Simulation summary

Within r²SCAN, CaTlF5 [P4/nbm] is found to have a calculated minimum vertical gap between the valence and conduction bands of 2.85 eV.